DFT results

Task: estimate the r2SCAN result for monoclinic CdInS2Br in C2/m.
Answer: theoretical bandgap 1.8 eV